Simulation summary

Formula, Symmetry, System, Functional, Result
WZ InP, -, "ε_[0001] = +2.4%, uniaxial", PET-OMat-S (machine-learned potential), strain energy 5.132 meV atom⁻¹; uniaxial stress (tension positive) 2.559 GPa
Ti2Ni2AlSb, R3m, "(0001) plane strained biaxially by +1.6%, remaining dimensions unchanged", PET-OMat-S (machine-learned potential), strain energy 7.073 meV atom⁻¹; mean biaxial stress (tension positive) 4.211 GPa